Computed values

Crystal	Space group	Theory	Volume [Å³/atom]
Rh2CuAl	Pmm2, orthorhombic	PET-OMat-S (machine-learned potential)	13.5